Calculations on the reaction Ir(CH2CHCH2)2* → Ir(CH2CHCH2)(CH2CHCH)* + H* on Ir(211) with harmonic transition-state theory on optB88-vdW//rev-vdW-DF2 (remark: the same calculation in rev-vdW-DF2 missed its lab check on barriers) yield a 200 °C forward rate constant, log10(k/s⁻¹) of 8.8, a 300 °C forward rate constant, log10(k/s⁻¹) of 9.5, a 400 °C forward rate constant, log10(k/s⁻¹) of 10.1 and a log10 of the reverse rate coefficient in s⁻¹ per surface site at 300 °C, for unit coverages of the reacting species of 6.4.
With harmonic transition-state theory on RPBE//rev-vdW-DF2, we obtain for the reaction Rh(cod)(Cp)* → Rh(cyclo[CCHCHCHCH])(cod)* + H* on Rh(111) precovered with 10.2 H per nm² (1.57 nm² cell, cod: 1,5-cyclooctadiene) (remark: the barrier may be too high, as the path starts above the reactants' lowest state; may be too fast, as any rise to the separated fragments isn't counted; the reactant is unbound in this method, so this means little) a 200 °C forward rate constant, log10(k/s⁻¹) of 8.9, a 300 °C forward rate constant, log10(k/s⁻¹) of 9.6 and a 400 °C forward rate constant, log10(k/s⁻¹) of 10.2.
With harmonic transition-state theory on rev-vdW-DF2, we obtain for RhI2(ads) → RhI(ads) + I(ads) on Si-terminated RhSi(011) (MnP type, axes b < a < c) (remark: this method missed its lab check on barriers) a 200 °C forward rate constant, log10(k/s⁻¹) of 8.2, a 300 °C forward rate constant, log10(k/s⁻¹) of 9.0, a 400 °C forward rate constant, log10(k/s⁻¹) of 9.5 and a log10 of the reverse rate coefficient in s⁻¹ per surface site at 300 °C, for unit coverages of the reacting species of 11.4.
With harmonic transition-state theory on RPBE//rev-vdW-DF2, we obtain for the reaction H2* → 2 H* on Mo(110) precovered with 2.9 (CH3)3CN per nm² (1.75 nm² cell) (remark: an adsorbed state may be short-lived; it may split as it lands) a 200 °C forward rate constant, log10(k/s⁻¹) of 13.0, a 300 °C forward rate constant, log10(k/s⁻¹) of 13.0 and a 400 °C forward rate constant, log10(k/s⁻¹) of 13.0.
Calculations on the dissociation of adsorbed N2H4 into adsorbed NH2NH and H on Ru(10-11) with harmonic transition-state theory on r²SCAN+rVV10//rev-vdW-DF2 (remark: the same calculation in rev-vdW-DF2 missed its lab check on barriers) yield a 200 °C forward rate constant, log10(k/s⁻¹) of 6.7, a 300 °C forward rate constant, log10(k/s⁻¹) of 7.8, a 400 °C forward rate constant, log10(k/s⁻¹) of 8.6, a log10 of the reverse rate coefficient in s⁻¹ per surface site at 300 °C, for unit coverages of the reacting species of -1.6 and a log10 of the reaction probability per gas-surface collision at 300 °C of 0.0.
Calculations on the reaction Mo(N(CH3)2)2* + H* → Mo(N(CH3)2)* + HN(CH3)2* on Si-terminated hexagonal MoSi2(10-11) with harmonic transition-state theory on RPBE//rev-vdW-DF2 (remark: a lower path, on which other bonds change too, may exist) yield a log10 of the forward rate constant in site⁻¹ s⁻¹ at 200 °C and unit coverages of 0.6, a log10 of the forward rate constant in site⁻¹ s⁻¹ at 300 °C and unit coverages of 3.0, a log10 of the forward rate constant in site⁻¹ s⁻¹ at 400 °C and unit coverages of 4.7 and a log10 of the reverse rate coefficient in s⁻¹ per surface site at 300 °C, for unit coverages of the reacting species of -0.3.
Calculations on the reaction HCO* → CH* + O* on Al/Sc-terminated Al3Sc(111) with harmonic transition-state theory on optB88-vdW//rev-vdW-DF2 (remark: the same calculation in rev-vdW-DF2 missed its lab check on barriers) yield a 200 °C forward rate constant, log10(k/s⁻¹) of 11.7, a 300 °C forward rate constant, log10(k/s⁻¹) of 12.0, a 400 °C forward rate constant, log10(k/s⁻¹) of 12.2 and a log10 of the reverse rate coefficient in s⁻¹ per surface site at 300 °C, for unit coverages of the reacting species of -5.9.
Calculations on N2H4(a) → 2 NH2(a) over the Hf/N-terminated HfN(100) facet with harmonic transition-state theory on RPBE//rev-vdW-DF2 (remark: the program warned about an electronic state) yield a 200 °C forward rate constant, log10(k/s⁻¹) of 11.8, a 300 °C forward rate constant, log10(k/s⁻¹) of 12.1, a 400 °C forward rate constant, log10(k/s⁻¹) of 12.3, a log10 of the reverse rate coefficient in s⁻¹ per surface site at 300 °C, for unit coverages of the reacting species of -13.2 and a log10 of the reaction probability per gas-surface collision at 300 °C of -0.4.
With harmonic transition-state theory on r²SCAN+rVV10//rev-vdW-DF2, we obtain for the reaction AlH2(Cp)* → AlH(Cp)* + H* on Al-terminated RuAl(100) (remark: the same calculation in rev-vdW-DF2 missed its lab check on barriers; the saddle has no imaginary mode on a rigid slab) a 200 °C forward rate constant, log10(k/s⁻¹) of 1.6, a 300 °C forward rate constant, log10(k/s⁻¹) of 3.6, a 400 °C forward rate constant, log10(k/s⁻¹) of 5.1, a log10 of the reverse rate coefficient in s⁻¹ per surface site at 300 °C, for unit coverages of the reacting species of 11.1 and a log10 of the reaction probability per gas-surface collision at 300 °C of 0.0.
Calculations on NH* → H* + N* on the Si-terminated C49-TiSi2(021) surface (a < c < b) with harmonic transition-state theory on r²SCAN+rVV10//rev-vdW-DF2 (remark: the same calculation in rev-vdW-DF2 missed its lab check on barriers) yield a 200 °C forward rate constant, log10(k/s⁻¹) of -0.4, a 300 °C forward rate constant, log10(k/s⁻¹) of 2.0, a 400 °C forward rate constant, log10(k/s⁻¹) of 3.6 and a log10 of the reverse rate coefficient in s⁻¹ per surface site at 300 °C, for unit coverages of the reacting species of -0.4.
With harmonic transition-state theory on rev-vdW-DF2, we obtain for the reaction Si2H6* → 2 SiH3* on Cu(111) (remark: this method missed its lab check on barriers; an adsorbate has partly split; it probably has a faster way to split) a 200 °C forward rate constant, log10(k/s⁻¹) of 12.4, a 300 °C forward rate constant, log10(k/s⁻¹) of 12.5 and a 400 °C forward rate constant, log10(k/s⁻¹) of 12.6.
With harmonic transition-state theory on r²SCAN+rVV10//rev-vdW-DF2, we obtain for the dissociation of adsorbed SiHCl2 into adsorbed SiCl2 and H on Ni(111) (remark: the same calculation in rev-vdW-DF2 missed its lab check on barriers; the saddle is mainly another motion than the bond's breaking) a 200 °C forward rate constant, log10(k/s⁻¹) of 11.0, a 300 °C forward rate constant, log10(k/s⁻¹) of 11.3, a 400 °C forward rate constant, log10(k/s⁻¹) of 11.5 and a log10 of the reverse rate coefficient in s⁻¹ per surface site at 300 °C, for unit coverages of the reacting species of 6.4.
Calculations on the reaction WOCl2* → WCl2* + O* on Si-terminated tetragonal WSi2(112) with harmonic transition-state theory on RPBE//rev-vdW-DF2 yield a 200 °C forward rate constant, log10(k/s⁻¹) of 6.3, a 300 °C forward rate constant, log10(k/s⁻¹) of 7.4 and a 400 °C forward rate constant, log10(k/s⁻¹) of 8.2.
Calculations on AlH(CH3)Cl(ads) → AlHCl(ads) + CH3(ads) on mixed-terminated (Al/Co) CoAl(110) with harmonic transition-state theory on r²SCAN+rVV10//rev-vdW-DF2 (remark: the same calculation in rev-vdW-DF2 missed its lab check on barriers; no saddle, as the path falls straight to the products; the slab's lower magnetic state isn't used) yield a 200 °C forward rate constant, log10(k/s⁻¹) of 11.4, a 300 °C forward rate constant, log10(k/s⁻¹) of 11.5, a 400 °C forward rate constant, log10(k/s⁻¹) of 11.6, a log10 of the reverse rate coefficient in s⁻¹ per surface site at 300 °C, for unit coverages of the reacting species of 7.6 and a log10 of the reaction probability per gas-surface collision at 300 °C of 0.0.
With harmonic transition-state theory on RPBE//rev-vdW-DF2, we obtain for the reaction SiH3Cl* → SiH2Cl* + H* on Co/Si-terminated CoSi2(110) (remark: it probably has a faster way to split; the saddle is mainly another motion than the bond's breaking; the reactant is unbound in this method, so this means little) a 200 °C forward rate constant, log10(k/s⁻¹) of 11.7, a 300 °C forward rate constant, log10(k/s⁻¹) of 11.7 and a 400 °C forward rate constant, log10(k/s⁻¹) of 11.8.
Calculations on SiFI2* → SiFI* + I* on the Si-terminated Mo3Si(110) surface with harmonic transition-state theory on r²SCAN+rVV10//rev-vdW-DF2 (remark: the same calculation in rev-vdW-DF2 missed its lab check on barriers) yield a 200 °C forward rate constant, log10(k/s⁻¹) of 10.3, a 300 °C forward rate constant, log10(k/s⁻¹) of 10.7, a 400 °C forward rate constant, log10(k/s⁻¹) of 11.0 and a log10 of the reverse rate coefficient in s⁻¹ per surface site at 300 °C, for unit coverages of the reacting species of 11.5.
Calculations on scission of AlH(CH3)2* into Al(CH3)2* and H* on γ-TiAl(110) terminated by Al with harmonic transition-state theory on r²SCAN+rVV10//rev-vdW-DF2 (remark: the same calculation in rev-vdW-DF2 missed its lab check on barriers; the slab's lower magnetic state isn't used; further bonds break past the saddle) yield a 200 °C forward rate constant, log10(k/s⁻¹) of 13.0, a 300 °C forward rate constant, log10(k/s⁻¹) of 13.1, a 400 °C forward rate constant, log10(k/s⁻¹) of 13.1, a log10 of the reverse rate coefficient in s⁻¹ per surface site at 300 °C, for unit coverages of the reacting species of 10.6 and a log10 of the reaction probability per gas-surface collision at 300 °C of 0.0.
With harmonic transition-state theory on optB88-vdW//rev-vdW-DF2, we obtain for CH2N* → HCN* + H* on the Si-terminated Mo5Si3(110) surface (remark: the same calculation in rev-vdW-DF2 missed its lab check on barriers; the barrier may be too low, as DFT didn't follow the whole path) a 200 °C forward rate constant, log10(k/s⁻¹) of 2.2, a 300 °C forward rate constant, log10(k/s⁻¹) of 4.2, a 400 °C forward rate constant, log10(k/s⁻¹) of 5.6 and a log10 of the reverse rate coefficient in s⁻¹ per surface site at 300 °C, for unit coverages of the reacting species of 6.7.
With harmonic transition-state theory on rev-vdW-DF2, we obtain for the reaction Mo((CH3)3CNH)((CH3)3CN)(NH2)* → Mo((CH3)3CNH2)((CH3)3CN)(NH)* on Mo/N-terminated β-Mo2N(001) (remark: this method missed its lab check on barriers; the program warned about an electronic state) a 200 °C forward rate constant, log10(k/s⁻¹) of -0.3, a 300 °C forward rate constant, log10(k/s⁻¹) of 2.2 and a 400 °C forward rate constant, log10(k/s⁻¹) of 4.0.
With harmonic transition-state theory on RPBE//rev-vdW-DF2, we obtain for the reaction HCN* → CN* + H* on Si-terminated NbSi2(10-12) (remark: the surface itself rearranges; the barrier may be far too high, as the path may not begin at the reactant's lowest pose) a 200 °C forward rate constant, log10(k/s⁻¹) of 2.6, a 300 °C forward rate constant, log10(k/s⁻¹) of 4.6, a 400 °C forward rate constant, log10(k/s⁻¹) of 6.0, a log10 of the reverse rate coefficient in s⁻¹ per surface site at 300 °C, for unit coverages of the reacting species of 6.1 and a log10 of the reaction probability per gas-surface collision at 300 °C of -1.5.
Calculations on the reaction Al(CH3)2Cl2* → Al(CH3)2Cl* + Cl* on Al/Ir-terminated IrAl(110) with harmonic transition-state theory on r²SCAN+rVV10//rev-vdW-DF2 (remark: the same calculation in rev-vdW-DF2 missed its lab check on barriers) yield a 200 °C forward rate constant, log10(k/s⁻¹) of 10.0, a 300 °C forward rate constant, log10(k/s⁻¹) of 10.5, a 400 °C forward rate constant, log10(k/s⁻¹) of 10.8 and a log10 of the reverse rate coefficient in s⁻¹ per surface site at 300 °C, for unit coverages of the reacting species of 5.1.
With harmonic transition-state theory on rev-vdW-DF2, we obtain for the surface reaction SiCl2I2* → SiClI2* + Cl* on the Si-terminated IrSi(011) surface (axes b < a < c) (remark: this method missed its lab check on barriers; only an estimate, as no saddle converged) a 200 °C forward rate constant, log10(k/s⁻¹) of 7.1, a 300 °C forward rate constant, log10(k/s⁻¹) of 8.2, a 400 °C forward rate constant, log10(k/s⁻¹) of 9.0, a log10 of the reverse rate coefficient in s⁻¹ per surface site at 300 °C, for unit coverages of the reacting species of -7.3 and a log10 of the reaction probability per gas-surface collision at 300 °C of -1.9.
With harmonic transition-state theory on r²SCAN+rVV10//rev-vdW-DF2, we obtain for the reaction Al(CH3)3* → Al(CH3)2* + CH3* on Al-terminated Al3Ta(110) (remark: the same calculation in rev-vdW-DF2 missed its lab check on barriers; the saddle is mainly another motion than the bond's breaking) a 200 °C forward rate constant, log10(k/s⁻¹) of 8.7, a 300 °C forward rate constant, log10(k/s⁻¹) of 9.3, a 400 °C forward rate constant, log10(k/s⁻¹) of 9.8, a log10 of the reverse rate coefficient in s⁻¹ per surface site at 300 °C, for unit coverages of the reacting species of 10.8 and a log10 of the reaction probability per gas-surface collision at 300 °C of 0.0.
With harmonic transition-state theory on rev-vdW-DF2, we obtain for Co(CH2CHCH2)(CO)(ads) → Co(CH2CHCH2)(ads) + CO(ads) on mixed-terminated (Co/Si) CoSi(100) (remark: this method missed its lab check on barriers) a 200 °C forward rate constant, log10(k/s⁻¹) of 9.4, a 300 °C forward rate constant, log10(k/s⁻¹) of 10.2, a 400 °C forward rate constant, log10(k/s⁻¹) of 10.7 and a log10 of the reverse rate coefficient in s⁻¹ per surface site at 300 °C, for unit coverages of the reacting species of 8.4.